Relaxed structures from a DFT study of interstitial B at the Si core of the basal 30° Shockley partial in SiC (P63mc)

They can include metastable forms and reference structures, such as a clean host or a free molecule. Learned potentials proposed many of the starting structures, and made any amorphous part.

The defect in the perfect supercell (BC448Si448, charge +3), relaxed in r2SCAN:
897
Lattice="18.6574 -20.1532 -1.5388 18.6574 20.1532 1.5388 0 0 12.3107" pbc="T T T"
B 19.548 -18.896 0
Si 17.664 -17.56 0
C 17.765 -15.72 0.001
Si 15.966 -15.092 0.001
Si 21.332 -15.09 0
C 15.991 -13.221 0.001
C 21.323 -13.223 0
Si 14.207 -12.588 0.001
Si 19.547 -12.583 0.001
Si 24.882 -12.592 0
C 14.216 -10.7 0.001
C 19.546 -10.7 0.001
C 24.876 -10.703 0
Si 10.661 -10.077 0.001
Si 15.99 -10.072 0.001
Si 21.324 -10.07 0
Si 26.656 -10.076 0.001
C 10.663 -8.19 0.001
C 15.993 -8.189 0.001
C 21.323 -8.188 0
C 26.653 -8.19 0.001
Si 7.111 -7.563 0.001
Si 12.44 -7.558 0.001
Si 17.769 -7.554 0.001
Si 23.101 -7.554 0.001
Si 28.43 -7.559 0
C 7.11 -5.665 0.001
C 12.44 -5.664 0.001
C 17.77 -5.663 0.001
C 23.1 -5.663 0
C 28.43 -5.664 0.001
Si 5.338 -5.05 -0.002
Si 10.665 -5.042 0.001
Si 15.993 -5.038 0.001
Si 21.323 -5.037 0.001
Si 26.651 -5.04 0.001
Si 31.978 -5.046 0
C 5.335 -3.154 0
C 10.663 -3.152 0.001
C 15.993 -3.151 0.001
C 21.323 -3.15 0
C 26.653 -3.151 0
C 31.982 -3.152 0
Si 3.569 -2.543 -0.014
Si 8.892 -2.524 0
Si 14.218 -2.52 0.001
Si 19.546 -2.518 0.001
Si 24.874 -2.519 0
Si 30.199 -2.523 0
C 3.566 -0.636 -0.017
C 8.885 -0.627 0
C 14.216 -0.625 0.001
C 19.546 -0.625 0.001
C 24.877 -0.625 0
C 30.205 -0.627 0.001
C 35.517 -0.637 -0.001
Si 10.669 -0.003 0.001
Si 15.994 -0.001 0.001
Si 21.323 -0.001 0
Si 26.65 -0.001 0
Si 31.971 -0.005 -0.001
C 18.724 -18.317 1.425
C 15.102 -15.74 1.538
C 20.437 -15.719 1.543
Si 18.655 -15.091 1.545
C 13.327 -13.227 1.539
C 18.658 -13.224 1.539
C 23.986 -13.231 1.537
Si 16.876 -12.585 1.541
Si 22.217 -12.585 1.541
C 11.551 -10.702 1.54
C 16.881 -10.701 1.54
C 22.211 -10.7 1.539
Si 13.325 -10.075 1.54
Si 18.657 -10.07 1.54
Si 23.991 -10.072 1.539
C 7.998 -8.19 1.539
C 13.328 -8.19 1.54
C 18.658 -8.188 1.539
C 23.988 -8.189 1.539
C 29.318 -8.19 1.539
Si 9.775 -7.56 1.54
Si 15.104 -7.556 1.54
Si 20.435 -7.553 1.54
Si 25.765 -7.556 1.539
C 9.775 -5.664 1.539
C 15.105 -5.664 1.54
C 20.435 -5.663 1.539
C 25.765 -5.664 1.539
C 31.094 -5.664 1.539
Si 8.002 -5.045 1.539
Si 13.329 -5.039 1.54
Si 18.658 -5.037 1.539
Si 23.987 -5.038 1.539
Si 29.314 -5.042 1.539
C 7.998 -3.153 1.539
C 13.328 -3.151 1.539
C 18.658 -3.151 1.539
C 23.988 -3.151 1.539
C 29.317 -3.152 1.539
Si 6.23 -2.53 1.539
Si 11.555 -2.521 1.539
Si 16.882 -2.519 1.539
Si 22.21 -2.518 1.539
Si 27.537 -2.521 1.539
Si 32.858 -2.528 1.539
C 6.221 -0.629 1.539
C 11.55 -0.626 1.539
C 16.881 -0.625 1.54
C 22.211 -0.625 1.539
C 27.541 -0.626 1.539
C 32.869 -0.627 1.539
C 0.889 -0.482 1.539
Si 2.769 -0.088 1.539
Si 8.009 -0.005 1.539
Si 13.331 -0.002 1.54
Si 18.658 -0.001 1.539
Si 23.986 -0.001 1.539
Si 29.311 -0.003 1.539
Si 34.626 -0.01 1.539
C 2.528 1.835 1.539
C 7.992 1.884 1.539
C 13.326 1.887 1.54
C 18.658 1.888 1.539
C 23.988 1.888 1.539
C 29.318 1.886 1.539
C 34.629 1.882 1.539
Si 4.476 2.527 1.54
Si 9.78 2.519 1.54
Si 15.106 2.519 1.54
Si 20.434 2.519 1.539
Si 25.762 2.519 1.539
Si 31.084 2.521 1.539
C 4.427 4.398 1.539
C 9.771 4.412 1.54
C 15.103 4.414 1.54
C 20.435 4.414 1.539
C 25.766 4.413 1.539
C 31.095 4.413 1.539
Si 8.002 5.041 1.539
Si 13.329 5.037 1.54
Si 18.658 5.036 1.539
Si 23.986 5.036 1.539
Si 29.311 5.039 1.539
C 7.995 6.925 1.539
C 13.327 6.926 1.54
C 18.658 6.927 1.539
C 23.989 6.926 1.539
C 29.319 6.926 1.539
Si 11.553 7.557 1.54
Si 16.881 7.555 1.539
Si 22.211 7.555 1.539
Si 27.539 7.557 1.539
C 11.55 9.451 1.539
C 16.881 9.453 1.539
C 22.212 9.453 1.54
C 27.543 9.451 1.539
Si 13.327 10.072 1.539
Si 18.658 10.071 1.539
Si 23.989 10.072 1.54
C 13.326 11.963 1.539
C 18.658 11.967 1.54
C 23.989 11.966 1.54
Si 15.101 12.589 1.539
Si 20.435 12.588 1.539
C 15.102 14.489 1.539
C 20.435 14.495 1.539
Si 18.658 15.1 1.541
C 18.659 17.027 1.542
Si 16.86 17.61 1.537
Si 20.487 -17.559 1.627
Si 17.754 -17.627 3.101
C 17.779 -15.756 3.066
Si 15.983 -15.111 3.076
Si 21.339 -15.09 3.097
C 15.996 -13.232 3.077
C 21.324 -13.22 3.08
Si 14.211 -12.593 3.079
Si 19.547 -12.585 3.082
Si 24.882 -12.592 3.079
C 14.217 -10.703 3.078
C 19.546 -10.701 3.078
C 24.876 -10.703 3.077
Si 10.661 -10.078 3.079
Si 15.991 -10.073 3.079
Si 21.324 -10.07 3.079
Si 26.656 -10.076 3.078
C 10.663 -8.19 3.078
C 15.993 -8.189 3.078
C 21.323 -8.188 3.078
C 26.653 -8.19 3.078
Si 7.111 -7.563 3.078
Si 12.44 -7.558 3.079
Si 17.769 -7.554 3.079
Si 23.101 -7.555 3.078
Si 28.43 -7.559 3.078
C 7.11 -5.665 3.078
C 12.44 -5.664 3.078
C 17.77 -5.663 3.078
C 23.1 -5.663 3.078
C 28.43 -5.664 3.078
Si 5.338 -5.05 3.08
Si 10.665 -5.042 3.079
Si 15.993 -5.038 3.078
Si 21.323 -5.037 3.078
Si 26.651 -5.04 3.078
Si 31.978 -5.046 3.078
C 5.335 -3.154 3.079
C 10.663 -3.152 3.078
C 15.993 -3.151 3.078
C 21.323 -3.15 3.078
C 26.653 -3.151 3.078
C 31.982 -3.152 3.079
Si 3.569 -2.543 3.093
Si 8.892 -2.524 3.079
Si 14.218 -2.52 3.078
Si 19.546 -2.518 3.078
Si 24.874 -2.519 3.078
Si 30.199 -2.523 3.079
C 3.566 -0.636 3.096
C 8.885 -0.627 3.078
C 14.216 -0.625 3.078
C 19.546 -0.625 3.078
C 24.877 -0.625 3.078
C 30.205 -0.627 3.078
C 35.517 -0.637 3.079
Si 5.358 -0.012 3.084
Si 10.669 -0.003 3.078
Si 15.994 -0.001 3.078
Si 21.323 -0.001 3.078
Si 26.65 -0.001 3.078
Si 31.971 -0.005 3.08
C 5.309 1.879 3.075
C 10.66 1.886 3.078
C 15.992 1.888 3.078
C 21.323 1.888 3.078
C 26.654 1.887 3.078
C 31.981 1.885 3.079
Si 7.117 2.522 3.075
Si 12.442 2.519 3.078
Si 17.77 2.519 3.078
Si 23.099 2.519 3.078
Si 28.425 2.519 3.079
Si 33.735 2.526 3.084
C 7.103 4.411 3.077
C 12.437 4.413 3.078
C 17.769 4.414 3.078
C 23.1 4.414 3.078
C 28.431 4.413 3.079
Si 5.338 5.043 3.085
Si 10.665 5.038 3.078
Si 15.993 5.036 3.078
Si 21.322 5.036 3.078
Si 26.65 5.037 3.079
Si 31.971 5.043 3.079
C 10.661 6.925 3.078
C 15.992 6.926 3.078
C 21.323 6.927 3.078
C 26.654 6.926 3.078
Si 8.889 7.559 3.078
Si 14.217 7.555 3.078
Si 19.546 7.555 3.078
Si 24.876 7.556 3.078
Si 30.202 7.559 3.079
C 8.884 9.451 3.078
C 14.216 9.452 3.078
C 19.547 9.453 3.078
C 24.878 9.452 3.078
Si 10.663 10.075 3.078
Si 15.992 10.071 3.078
Si 21.324 10.071 3.078
Si 26.654 10.073 3.078
C 15.992 11.966 3.078
C 21.323 11.967 3.078
Si 12.436 12.591 3.078
Si 17.768 12.588 3.078
Si 23.101 12.59 3.078
C 17.769 14.495 3.078
C 23.098 14.496 3.078
Si 15.984 15.1 3.078
Si 21.323 15.101 3.078
C 15.986 16.998 3.078
C 21.321 17.026 3.078
Si 19.547 17.587 3.078
C 18.668 -18.274 4.603
Si 20.443 -17.625 4.633
C 15.11 -15.743 4.616
C 20.439 -15.74 4.618
Si 18.664 -15.11 4.621
C 13.329 -13.229 4.617
C 18.657 -13.232 4.615
C 23.989 -13.226 4.617
Si 16.878 -12.591 4.618
Si 22.218 -12.585 4.62
C 11.552 -10.703 4.617
C 16.881 -10.704 4.617
C 22.212 -10.699 4.617
Si 13.326 -10.076 4.617
Si 18.656 -10.072 4.618
Si 23.991 -10.072 4.617
C 7.997 -8.19 4.617
C 13.328 -8.19 4.617
C 18.658 -8.189 4.617
C 23.988 -8.189 4.617
C 29.318 -8.19 4.617
Si 9.775 -7.56 4.617
Si 15.104 -7.556 4.617
Si 20.435 -7.554 4.617
Si 25.766 -7.556 4.617
C 9.775 -5.664 4.617
C 15.105 -5.664 4.617
C 20.435 -5.663 4.617
C 25.765 -5.664 4.617
C 31.095 -5.665 4.617
Si 8.001 -5.045 4.618
Si 13.329 -5.039 4.617
Si 18.658 -5.037 4.617
Si 23.987 -5.038 4.617
Si 29.315 -5.042 4.617
C 7.999 -3.153 4.617
C 13.328 -3.151 4.617
C 18.658 -3.151 4.617
C 23.988 -3.151 4.617
C 29.318 -3.152 4.617
Si 6.23 -2.528 4.621
Si 11.554 -2.521 4.617
Si 16.882 -2.519 4.617
Si 22.21 -2.519 4.617
Si 27.537 -2.521 4.617
Si 32.862 -2.528 4.618
C 0.898 -0.636 4.635
C 6.223 -0.628 4.62
C 11.55 -0.626 4.617
C 16.881 -0.625 4.617
C 22.212 -0.625 4.617
C 27.542 -0.626 4.617
C 32.868 -0.628 4.617
Si 2.677 -0.009 4.632
Si 8.008 -0.004 4.618
Si 13.331 -0.001 4.617
Si 18.658 -0.001 4.617
Si 23.986 -0.001 4.617
Si 29.312 -0.003 4.618
Si 34.628 -0.013 4.631
C 2.676 1.883 4.634
C 7.989 1.885 4.614
C 13.326 1.887 4.617
C 18.657 1.888 4.617
C 23.989 1.888 4.617
C 29.319 1.886 4.618
C 34.665 1.879 4.601
Si 4.463 2.528 4.632
Si 9.778 2.52 4.615
Si 15.106 2.519 4.617
Si 20.434 2.519 4.617
Si 25.763 2.519 4.617
Si 31.086 2.521 4.619
C 4.443 4.414 4.62
C 9.771 4.412 4.616
C 15.103 4.414 4.617
C 20.434 4.414 4.617
C 25.766 4.413 4.617
C 31.097 4.412 4.618
Si 8.002 5.04 4.618
Si 13.329 5.037 4.617
Si 18.658 5.036 4.617
Si 23.986 5.036 4.617
Si 29.313 5.039 4.618
C 7.996 6.925 4.616
C 13.327 6.926 4.617
C 18.658 6.927 4.617
C 23.989 6.926 4.617
C 29.32 6.925 4.617
Si 11.552 7.557 4.617
Si 16.881 7.555 4.617
Si 22.211 7.555 4.617
Si 27.54 7.557 4.617
C 11.55 9.451 4.617
C 16.881 9.453 4.617
C 22.212 9.453 4.617
C 27.543 9.451 4.617
Si 13.327 10.072 4.617
Si 18.658 10.071 4.617
Si 23.989 10.072 4.617
C 13.326 11.963 4.617
C 18.658 11.967 4.617
C 23.989 11.966 4.616
Si 15.101 12.589 4.617
Si 20.435 12.588 4.617
C 15.102 14.489 4.617
C 20.435 14.495 4.617
Si 18.658 15.1 4.615
C 18.659 17.026 4.615
Si 16.86 17.61 4.619
Si 18.605 20.065 4.704
Si 17.76 -17.629 6.156
C 17.773 -15.744 6.156
Si 15.99 -15.109 6.156
Si 21.334 -15.104 6.156
C 15.994 -13.23 6.156
C 21.324 -13.226 6.156
Si 14.212 -12.593 6.156
Si 19.547 -12.591 6.156
Si 24.883 -12.59 6.156
C 14.217 -10.703 6.156
C 19.546 -10.704 6.156
C 24.877 -10.701 6.156
Si 10.662 -10.078 6.156
Si 15.991 -10.074 6.156
Si 21.323 -10.071 6.156
Si 26.656 -10.075 6.156
C 10.663 -8.19 6.156
C 15.993 -8.19 6.156
C 21.323 -8.189 6.156
C 26.653 -8.189 6.156
Si 7.11 -7.562 6.156
Si 12.439 -7.558 6.156
Si 17.769 -7.555 6.156
Si 23.1 -7.555 6.156
Si 28.43 -7.559 6.156
C 7.109 -5.664 6.156
C 12.44 -5.664 6.156
C 17.77 -5.663 6.156
C 23.1 -5.663 6.156
C 28.43 -5.664 6.156
Si 5.337 -5.048 6.157
Si 10.665 -5.042 6.156
Si 15.993 -5.038 6.156
Si 21.323 -5.037 6.156
Si 26.651 -5.04 6.156
Si 31.979 -5.046 6.156
C 5.334 -3.152 6.156
C 10.663 -3.152 6.156
C 15.993 -3.151 6.156
C 21.323 -3.15 6.156
C 26.653 -3.151 6.156
C 31.983 -3.153 6.156
Si 3.564 -2.53 6.161
Si 8.892 -2.523 6.156
Si 14.218 -2.519 6.156
Si 19.546 -2.518 6.156
Si 24.874 -2.519 6.156
Si 30.201 -2.523 6.156
C 3.557 -0.627 6.157
C 8.886 -0.626 6.156
C 14.216 -0.625 6.156
C 19.546 -0.625 6.156
C 24.877 -0.625 6.156
C 30.207 -0.626 6.156
C 35.538 -0.63 6.156
Si 5.343 -0.005 6.159
Si 10.668 -0.002 6.156
Si 15.994 -0.001 6.156
Si 21.323 -0.001 6.156
Si 26.65 -0.001 6.156
Si 31.974 -0.005 6.158
C 5.334 1.885 6.158
C 10.659 1.887 6.155
C 15.992 1.888 6.156
C 21.323 1.888 6.156
C 26.655 1.887 6.156
C 31.992 1.885 6.152
Si 7.119 2.521 6.158
Si 12.442 2.519 6.155
Si 17.77 2.519 6.156
Si 23.099 2.519 6.156
Si 28.427 2.519 6.157
Si 33.758 2.522 6.159
C 7.109 4.413 6.156
C 12.438 4.413 6.155
C 17.769 4.414 6.156
C 23.1 4.414 6.156
C 28.432 4.413 6.157
Si 5.343 5.046 6.16
Si 10.665 5.038 6.156
Si 15.993 5.036 6.156
Si 21.322 5.036 6.156
Si 26.651 5.037 6.156
Si 31.979 5.04 6.156
C 10.661 6.925 6.155
C 15.992 6.926 6.156
C 21.323 6.927 6.156
C 26.654 6.926 6.156
Si 8.889 7.559 6.156
Si 14.216 7.555 6.156
Si 19.546 7.554 6.156
Si 24.876 7.556 6.156
Si 30.205 7.558 6.156
C 8.884 9.451 6.156
C 14.215 9.452 6.156
C 19.546 9.453 6.156
C 24.878 9.452 6.156
Si 10.663 10.075 6.156
Si 15.992 10.071 6.156
Si 21.323 10.071 6.156
Si 26.654 10.073 6.156
C 15.993 11.965 6.156
C 21.323 11.966 6.155
Si 12.437 12.591 6.156
Si 17.768 12.589 6.155
Si 23.102 12.588 6.157
C 17.77 14.496 6.154
C 23.102 14.489 6.156
Si 15.986 15.102 6.157
Si 21.328 15.099 6.16
C 15.99 16.999 6.158
C 21.326 16.999 6.16
Si 19.554 17.609 6.172
C 18.668 -18.274 7.708
Si 20.443 -17.625 7.678
C 15.11 -15.743 7.696
C 20.439 -15.74 7.694
Si 18.664 -15.11 7.691
C 13.329 -13.229 7.695
C 18.657 -13.232 7.697
C 23.989 -13.226 7.694
Si 16.878 -12.591 7.694
Si 22.218 -12.585 7.691
C 11.552 -10.703 7.695
C 16.881 -10.704 7.695
C 22.212 -10.699 7.694
Si 13.326 -10.076 7.694
Si 18.656 -10.072 7.694
Si 23.991 -10.072 7.695
C 7.997 -8.19 7.695
C 13.328 -8.19 7.695
C 18.658 -8.189 7.694
C 23.988 -8.189 7.695
C 29.318 -8.19 7.695
Si 9.775 -7.56 7.695
Si 15.104 -7.556 7.694
Si 20.435 -7.554 7.695
Si 25.766 -7.556 7.695
C 9.775 -5.664 7.695
C 15.105 -5.664 7.695
C 20.435 -5.663 7.695
C 25.765 -5.664 7.695
C 31.095 -5.665 7.695
Si 8.001 -5.044 7.695
Si 13.329 -5.039 7.695
Si 18.658 -5.037 7.695
Si 23.987 -5.038 7.695
Si 29.315 -5.042 7.695
C 7.999 -3.152 7.695
C 13.328 -3.151 7.695
C 18.658 -3.151 7.695
C 23.988 -3.151 7.695
C 29.318 -3.152 7.695
Si 6.229 -2.526 7.695
Si 11.554 -2.521 7.695
Si 16.882 -2.519 7.695
Si 22.21 -2.519 7.695
Si 27.538 -2.521 7.695
Si 32.866 -2.527 7.695
C 0.893 -0.629 7.695
C 6.221 -0.627 7.695
C 11.55 -0.625 7.695
C 16.881 -0.625 7.695
C 22.212 -0.625 7.695
C 27.542 -0.625 7.695
C 32.872 -0.628 7.695
Si 2.672 -0.006 7.695
Si 8.005 -0.003 7.695
Si 13.331 -0.001 7.695
Si 18.658 -0.001 7.695
Si 23.987 -0.001 7.695
Si 29.313 -0.003 7.695
Si 34.639 -0.009 7.695
C 2.67 1.884 7.695
C 7.997 1.886 7.695
C 13.325 1.887 7.695
C 18.657 1.888 7.695
C 23.989 1.888 7.695
C 29.325 1.886 7.695
C 34.656 1.882 7.695
Si 4.454 2.524 7.695
Si 9.78 2.519 7.695
Si 15.105 2.519 7.695
Si 20.434 2.519 7.695
Si 25.763 2.519 7.695
Si 31.095 2.52 7.695
C 4.445 4.413 7.695
C 9.774 4.413 7.695
C 15.103 4.413 7.695
C 20.434 4.414 7.695
C 25.766 4.413 7.695
C 31.1 4.412 7.695
Si 8.004 5.041 7.695
Si 13.329 5.037 7.695
Si 18.658 5.036 7.695
Si 23.986 5.036 7.695
Si 29.315 5.038 7.695
C 7.997 6.926 7.695
C 13.326 6.926 7.695
C 18.658 6.927 7.695
C 23.989 6.926 7.695
C 29.321 6.925 7.695
Si 11.552 7.557 7.695
Si 16.881 7.554 7.695
Si 22.211 7.555 7.694
Si 27.54 7.556 7.695
C 11.549 9.451 7.695
C 16.881 9.452 7.695
C 22.212 9.452 7.694
C 27.543 9.451 7.695
Si 13.327 10.072 7.695
Si 18.657 10.071 7.694
Si 23.989 10.071 7.695
C 13.326 11.963 7.695
C 18.657 11.966 7.694
C 23.989 11.964 7.695
Si 15.102 12.589 7.695
Si 20.435 12.587 7.695
C 15.103 14.488 7.695
C 20.435 14.489 7.695
Si 18.658 15.1 7.697
C 18.657 16.998 7.697
Si 16.876 17.621 7.697
Si 18.65 20.14 7.711
Si 17.754 -17.627 9.211
C 17.779 -15.756 9.246
Si 15.983 -15.111 9.235
Si 21.339 -15.09 9.215
C 15.996 -13.232 9.234
C 21.324 -13.22 9.232
Si 14.211 -12.593 9.233
Si 19.547 -12.585 9.23
Si 24.882 -12.592 9.233
C 14.217 -10.703 9.234
C 19.546 -10.701 9.233
C 24.876 -10.703 9.234
Si 10.661 -10.078 9.233
Si 15.991 -10.073 9.233
Si 21.324 -10.07 9.233
Si 26.656 -10.076 9.234
C 10.663 -8.19 9.233
C 15.993 -8.189 9.233
C 21.323 -8.188 9.234
C 26.653 -8.19 9.234
Si 7.11 -7.562 9.233
Si 12.439 -7.558 9.233
Si 17.769 -7.554 9.233
Si 23.101 -7.555 9.233
Si 28.43 -7.559 9.233
C 7.11 -5.664 9.233
C 12.44 -5.664 9.234
C 17.77 -5.663 9.233
C 23.1 -5.663 9.233
C 28.43 -5.664 9.233
Si 5.337 -5.048 9.232
Si 10.665 -5.041 9.233
Si 15.993 -5.038 9.233
Si 21.323 -5.037 9.233
Si 26.651 -5.04 9.233
Si 31.979 -5.046 9.233
C 5.334 -3.152 9.233
C 10.663 -3.152 9.234
C 15.993 -3.151 9.234
C 21.323 -3.15 9.233
C 26.653 -3.151 9.233
C 31.983 -3.153 9.233
Si 3.564 -2.53 9.228
Si 8.892 -2.523 9.233
Si 14.218 -2.519 9.234
Si 19.546 -2.518 9.233
Si 24.874 -2.519 9.233
Si 30.201 -2.523 9.233
C 3.557 -0.627 9.232
C 8.886 -0.626 9.233
C 14.215 -0.625 9.234
C 19.546 -0.625 9.233
C 24.877 -0.625 9.233
C 30.207 -0.626 9.233
C 35.538 -0.63 9.233
Si 5.343 -0.005 9.23
Si 10.668 -0.002 9.234
Si 15.994 -0.001 9.234
Si 21.323 -0.001 9.233
Si 26.65 -0.001 9.233
Si 31.974 -0.005 9.231
C 5.334 1.885 9.231
C 10.659 1.887 9.235
C 15.992 1.888 9.233
C 21.323 1.888 9.233
C 26.655 1.887 9.233
C 31.992 1.885 9.237
Si 7.119 2.521 9.232
Si 12.442 2.519 9.234
Si 17.77 2.519 9.233
Si 23.099 2.519 9.233
Si 28.427 2.519 9.233
Si 33.758 2.522 9.23
C 7.109 4.413 9.233
C 12.438 4.413 9.234
C 17.769 4.414 9.233
C 23.1 4.414 9.233
C 28.432 4.413 9.233
Si 5.343 5.046 9.229
Si 10.666 5.038 9.234
Si 15.993 5.036 9.234
Si 21.322 5.036 9.233
Si 26.651 5.037 9.233
Si 31.979 5.04 9.234
C 10.661 6.925 9.234
C 15.992 6.926 9.234
C 21.323 6.927 9.233
C 26.655 6.925 9.233
Si 8.889 7.559 9.234
Si 14.216 7.555 9.234
Si 19.546 7.555 9.233
Si 24.876 7.555 9.233
Si 30.204 7.558 9.234
C 8.884 9.451 9.234
C 14.215 9.451 9.234
C 19.546 9.453 9.233
C 24.878 9.451 9.233
Si 10.663 10.075 9.234
Si 15.992 10.071 9.233
Si 21.324 10.07 9.233
Si 26.654 10.073 9.233
C 15.992 11.963 9.233
C 21.324 11.964 9.233
Si 12.437 12.591 9.234
Si 17.767 12.587 9.233
Si 23.102 12.588 9.233
C 17.768 14.488 9.233
C 23.101 14.489 9.233
Si 15.988 15.104 9.233
Si 21.327 15.103 9.233
C 15.991 16.999 9.233
C 21.325 17.001 9.233
Si 19.55 17.62 9.233
Si 20.487 -17.559 10.684
C 15.102 -15.74 10.773
C 20.438 -15.719 10.768
Si 18.655 -15.091 10.767
C 13.327 -13.227 10.772
C 18.658 -13.224 10.772
C 23.986 -13.231 10.775
Si 16.876 -12.585 10.771
Si 22.217 -12.585 10.77
C 11.551 -10.702 10.772
C 16.881 -10.701 10.772
C 22.211 -10.7 10.773
Si 13.325 -10.075 10.772
Si 18.657 -10.07 10.772
Si 23.991 -10.072 10.773
C 7.997 -8.19 10.772
C 13.328 -8.19 10.772
C 18.658 -8.188 10.772
C 23.988 -8.189 10.772
C 29.318 -8.19 10.772
Si 9.775 -7.56 10.772
Si 15.104 -7.556 10.772
Si 20.435 -7.553 10.772
Si 25.765 -7.556 10.772
C 9.775 -5.664 10.772
C 15.105 -5.664 10.772
C 20.435 -5.663 10.772
C 25.765 -5.664 10.772
C 31.095 -5.665 10.772
Si 8.001 -5.045 10.772
Si 13.329 -5.039 10.772
Si 18.658 -5.037 10.772
Si 23.987 -5.038 10.772
Si 29.315 -5.042 10.772
C 7.999 -3.153 10.772
C 13.328 -3.151 10.773
C 18.658 -3.151 10.772
C 23.988 -3.151 10.772
C 29.318 -3.152 10.772
Si 6.23 -2.528 10.769
Si 11.554 -2.521 10.772
Si 16.882 -2.519 10.772
Si 22.21 -2.518 10.772
Si 27.537 -2.521 10.772
Si 32.862 -2.528 10.771
C 0.898 -0.636 10.754
C 6.223 -0.628 10.769
C 11.55 -0.626 10.773
C 16.881 -0.625 10.772
C 22.212 -0.625 10.772
C 27.542 -0.626 10.772
C 32.868 -0.628 10.772
Si 2.677 -0.009 10.758
Si 8.008 -0.004 10.771
Si 13.331 -0.001 10.773
Si 18.658 -0.001 10.772
Si 23.986 -0.001 10.772
Si 29.312 -0.003 10.772
Si 34.628 -0.013 10.758
C 2.676 1.883 10.755
C 7.989 1.885 10.775
C 13.326 1.887 10.773
C 18.657 1.888 10.772
C 23.989 1.888 10.772
C 29.319 1.886 10.772
C 34.665 1.879 10.789
Si 4.463 2.528 10.758
Si 9.778 2.52 10.774
Si 15.106 2.519 10.773
Si 20.434 2.519 10.772
Si 25.763 2.519 10.772
Si 31.086 2.521 10.77
C 4.443 4.414 10.769
C 9.771 4.412 10.773
C 15.103 4.413 10.773
C 20.434 4.414 10.772
C 25.766 4.413 10.772
C 31.097 4.412 10.772
Si 8.002 5.04 10.771
Si 13.329 5.037 10.773
Si 18.658 5.036 10.772
Si 23.987 5.036 10.772
Si 29.313 5.039 10.772
C 7.996 6.925 10.773
C 13.327 6.926 10.773
C 18.658 6.927 10.772
C 23.989 6.926 10.772
C 29.32 6.925 10.772
Si 11.552 7.557 10.773
Si 16.881 7.554 10.772
Si 22.211 7.555 10.772
Si 27.54 7.557 10.772
C 11.55 9.451 10.773
C 16.881 9.452 10.772
C 22.212 9.452 10.773
C 27.543 9.451 10.772
Si 13.327 10.072 10.772
Si 18.657 10.071 10.773
Si 23.989 10.071 10.772
C 13.326 11.963 10.772
C 18.657 11.966 10.773
C 23.989 11.964 10.772
Si 15.102 12.589 10.772
Si 20.435 12.587 10.772
C 15.103 14.488 10.772
C 20.435 14.489 10.772
Si 18.658 15.1 10.77
C 18.657 16.998 10.77
Si 16.876 17.621 10.77
Si 18.65 20.14 10.756
C 18.724 -18.316 10.885
Si 5.358 -0.012 12.305
C 5.309 1.879 12.315
C 10.66 1.886 12.312
C 15.992 1.888 12.311
C 21.323 1.888 12.311
C 26.654 1.887 12.311
C 31.981 1.885 12.31
Si 7.117 2.522 12.315
Si 12.442 2.519 12.311
Si 17.77 2.519 12.311
Si 23.099 2.519 12.311
Si 28.425 2.519 12.311
Si 33.735 2.527 12.306
C 7.103 4.411 12.312
C 12.437 4.413 12.312
C 17.769 4.414 12.311
C 23.1 4.414 12.311
C 28.431 4.413 12.311
Si 5.338 5.043 12.304
Si 10.665 5.038 12.311
Si 15.993 5.036 12.311
Si 21.322 5.036 12.311
Si 26.65 5.037 12.311
Si 31.971 5.043 12.311
C 10.661 6.925 12.312
C 15.992 6.926 12.311
C 21.323 6.927 12.311
C 26.654 6.926 12.311
Si 8.889 7.559 12.311
Si 14.217 7.555 12.311
Si 19.546 7.554 12.311
Si 24.875 7.556 12.311
Si 30.202 7.559 12.311
C 8.884 9.451 12.311
C 14.216 9.452 12.311
C 19.546 9.453 12.311
C 24.877 9.452 12.312
Si 10.663 10.075 12.311
Si 15.992 10.071 12.311
Si 21.323 10.071 12.311
Si 26.654 10.073 12.311
C 15.993 11.965 12.311
C 21.323 11.966 12.312
Si 12.437 12.591 12.311
Si 17.768 12.589 12.312
Si 23.102 12.588 12.31
C 17.77 14.496 12.313
C 23.102 14.489 12.311
Si 15.986 15.102 12.31
Si 21.328 15.099 12.307
C 15.99 16.999 12.309
C 21.326 16.999 12.307
Si 19.554 17.609 12.295
Si 18.605 20.065 13.763
